Formula	Case	Functional	Remark	Gibbs free energy of activation ΔG‡ at 25 °C for the greatest climb from the reactants or any previously reached minimum [kJ mol⁻¹]	per-bond log10 TST rate (rate in s⁻¹) for 1 M preassociated etchant at T = 25 °C
the aqueous cleavage of the Ge-O bond of GeH2(SiH3)-OH (a cluster model of SiGe) by HF with H3O⁺	3 further explicit waters, etchant at 1 mol/L, its parts already together, associative path	PBE0-D3(BJ)/SMD//B3LYP-D4	this method missed its lab check; rough, as its top isn't a saddle	30.0	7.5